Calculated properties

Compound & Symmetry & System & Theory & Remark & Result \\
\hline
stannite-type CZGS & - & point defect Re_Zn, 1 out of 5 & r²SCAN+D3(BJ)-ATM & doubtful: the moment doesn't fit the electron count, so bands are partly filled on this k-mesh & net spin moment of the cell 0.625 μB; largest spin moment on one atom 0.103 μB \\
BaH4O2I2 & C2/c & point defect S_I, 1 out of 8 & r²SCAN & - & net spin moment of the cell 1 μB \\
Mg4Zn4S7Se & Pm & point defect Cl_S (site 5 of 7), 1 out of 14 & GGA-PBEsol & doubtful: the moment doesn't fit the electron count, so bands are partly filled on this k-mesh & net spin moment of the cell 0.778 μB; largest spin moment on one atom 0.095 μB \\
Cs2NaCoF6 & R-3m & point defect Sr_Na, 1 out of 4 & r²SCAN+rVV10 & - & net spin moment of the cell 15 μB; largest spin moment on one atom 3.188 μB \\
Rb3K2AuBi2 & R-3m & neutral Au vacancy, 32-atom cell & HSE06 & - & net spin moment of the cell 1 μB; largest spin moment on one atom 0.193 μB \\
α-CuP2O4H4 & - & point defect H_i^{0}, supercell size: 44 atoms & rVV10 & - & net spin moment of the cell 3 μB; largest spin moment on one atom 0.624 μB \\
zircon-type ZrSiO4 & - & point defect Rh_Si, dopant: Rh, 25% & PBEsol+SOC & - & net spin moment of the cell 0.985 μB; largest spin moment on one atom 0.545 μB; largest orbital moment on one atom, in size 0.031 μB \\
NiC4N2H8O4 & C2/m & point defect Cl_O, 1 out of 8 & rVV10 & - & net spin moment of the cell 5 μB; largest spin moment on one atom 1.589 μB \\
Bi2InFeO6 & R3 & neutral Bi vacancy (site 1 of 2), 30-atom cell & LAK & - & net spin moment of the cell 12 μB; largest spin moment on one atom 4.098 μB \\
Sr2ZrMnO6 & Fm-3m & S substituting for O, 1 in 24 & r²SCAN+rVV10 & not the ground state & net spin moment of the cell 12 μB; largest spin moment on one atom 2.590 μB \\
Fe3GaGe2 & P6/mmm & point defect B_i^{0}, supercell size: 36 atoms & r²SCAN & doubtful & net spin moment of the cell 37.74 μB \\
CsSrBi & P4/nmm & In substituting for Sr, 1 in 8 & GGA-PBEsol & doubtful: the moment doesn't fit the electron count, so bands are partly filled on this k-mesh & net spin moment of the cell 0.500 μB; largest spin moment on one atom 0.055 μB \\
scheelite strontium tungstate & - & point defect Hf_W, dopant: Hf, 25% & LDA & - & net spin moment of the cell 2 μB \\
LiAgGa2S4 & I-4 & point defect V_Ga^{0} (site 2 of 2), supercell size: 32 atoms & TASK & - & net spin moment of the cell 3 μB; largest spin moment on one atom 0.284 μB \\
SrCaTi2O6 & I-42m & point defect V_Ti^{0}, supercell size: 40 atoms & GGA-PBEsol & - & net spin moment of the cell 3.997 μB; largest spin moment on one atom 0.362 μB \\
LiRaFeF6 & P312 & neutral Cu interstitial, 27-atom cell & r²SCAN & - & net spin moment of the cell 14 μB; largest spin moment on one atom 3.968 μB \\
K3CaHP2O8 & C2/m & point defect Si_P, 1 out of 8 & mBEEF & - & net spin moment of the cell 1 μB; largest spin moment on one atom 0.271 μB \\
V2AlF9 & P-3m1 & Ti substituting for V, 1 in 6 & r²SCAN & - & net spin moment of the cell 11 μB; largest spin moment on one atom 1.813 μB \\
Mg2TeO5 & C2/c & point defect V_Te^{0}, supercell size: 48 atoms & GGA-PBEsol & - & net spin moment of the cell 6 μB; largest spin moment on one atom 1.076 μB \\
H2Cd2O3 & - & point defect V_H^{0} in a sheet, supercell size: 28 atoms & TASK & - & net spin moment of the cell 1 μB; largest spin moment on one atom 0.443 μB \\
In8Te4Se3S & P3m1 & point defect Sb_Te (site 1 of 4), 1 out of 12 & LDA & doubtful & net spin moment of the cell 0.010 μB; largest spin moment on one atom 0.001 μB \\
V2Ni9Ga & P4/mmm & point defect Zn_Ga, 1 out of 4 & GGA-PBEsol & doubtful & net spin moment of the cell 0.000 μB \\
gamma-silicon nitride & Fd-3m & point defect Rh_Si (4-fold site), dopant: Rh, 4.17% & PBEsol+SOC & - & net spin moment of the cell 0.998 μB; largest spin moment on one atom 0.551 μB; largest orbital moment on one atom, in size 0.037 μB \\
Bi4V2O11 & P-1 & neutral V-on-Bi antisite (site 2 of 2), 34-atom cell & r²SCAN+D3(BJ) & - & net spin moment of the cell 2 μB; largest spin moment on one atom 1.584 μB \\